Computed values

Task: estimate the r2SCAN result for monoclinic Zr₈FeGa₂ in C2/m.
Answer: plasma energy 2.27 eV, Fermi velocity vF (rms) 2.31 ×10⁵ m/s, figure of merit ρ0λ 23.4 ×10⁻¹⁶ Ω m², lowest plasma frequency ωp 1.91 eV, maximum plasma energy ħω_p 2.52 eV and electrical resistivity times electron mean free path (ρ·λ) for transport along the best axis 19.2 ×10⁻¹⁶ Ω m²